Compound, System, Functional, Remark, Hirshfeld net atomic charge of the reacting nitrogen in the activated complex [e], Hirshfeld net atomic charge of the reacting oxygen in the activated complex [e], Hirshfeld net atomic charge of the reacting hydrogen in the activated complex [e]
"amorphous Si2N2O with 1.7 NH2, 3.4 OH and 3.4 NH per nm²", "reaction NH2* + H2O → OH* + NH3 (surface group's replacement), 1.18 nm² cell", r2SCAN+rVV10, one patch of a glass that a learned potential made, -0.20, -0.26, 0.10